Simulation summary

PBEsol + transition-state theory with r2SCAN vibrations gives the Al vacancy on Al/Ni-terminated CsCl-type NiAl(110) (ideal cut) (remark: the same calculation in r2SCAN missed its lab check on pure metals' adatoms) a log10 of the defect diffusion coefficient in cm²/s at 300 °C perpendicular to [001] of -16.9, a log10 of the surface diffusion coefficient for mass transport times layer thickness, δD_s in cm³/s, at 100 °C across [001] for the stoichiometric crystal of -56.0, a log10 of the surface diffusion coefficient for mass transport times layer thickness, δD_s in cm³/s, at 300 °C across [001] for the stoichiometric crystal of -39.6 and a log10 of the surface diffusion coefficient for mass transport times layer thickness, δD_s in cm³/s, at 400 °C across [001] for the stoichiometric crystal of -35.1.